Simulation summary

hydrogen in-diffusion at Ru(0001), without tunnelling corrections, from the most favourable site in the first 2.15 Å below the surface to the most favourable one 2.15–4.3 Å deep, 1.7 H atoms/nm² by RPBE + harmonic transition-state theory on rescaled rev-vdW-DF2 geometries and vibrations => log₁₀[k(200 °C)/s⁻¹] 6.2, log₁₀[k(300 °C)/s⁻¹] 7.4, log₁₀[k(400 °C)/s⁻¹] 8.2
nitrogen in-diffusion at Rh(111), 5.3 nitrogen adatoms per square nanometer (3 per cell), all left on the surface but the most weakly bound, which moves from its best surface site to its best buried site no deeper than 2.15 Å by r2SCAN+rVV10 + harmonic transition-state theory on rescaled rev-vdW-DF2 geometries and vibrations (remark: not checked against measurements; the slab may have a lower magnetic state) => log₁₀[k(200 °C)/s⁻¹] -8.3, log₁₀[k(300 °C)/s⁻¹] -4.6, log₁₀[k(400 °C)/s⁻¹] -2.0